r2SCAN gives ThAsSe (P4/nmm) a per-atom electron population of the occupied Th(6d) states of 2.5, a per-atom electron population of the occupied Th(5f) states of 0.6, an occupied Th 5f band center relative to the Fermi level of -2.66 eV, a per-atom electron population of the occupied As(4s) states of 1.6, an occupied As 4s band center relative to the Fermi level of -11.13 eV and a per-atom electron population of the occupied As(4p) states of 3.4.
r2SCAN+rVV10 gives chromium tritelluride (CrTe3) (P21/c) a B/G of 1.81, a speed of sound (longitudinal) of 2.80 km/s, a shear wave velocity of 1.58 km/s, a Debye-averaged speed of sound of 1.76 km/s, a ΘD of 170 K and a theoretical minimum κL of 0.35 W/(m·K).
r2SCAN shifted to the HSE06 gap predicts that La2CaS2F4 (I4/mmm) has a calculated absorption threshold measured from the band-gap energy of 0.72 eV, an absorption threshold for vertical transitions at α = 10 μm⁻¹ of 4.41 eV, a direct absorption coefficient at 589 nm of 0.00 per μm and a theoretical maximum power conversion efficiency of a 0.5 μm thick solar cell from direct absorption of 2.4 %.
r2SCAN gives Ni5HfSc4 (P4/mmm) a wavelength of the reflectance dip of 570 nm and a dip reflectance of 33 %.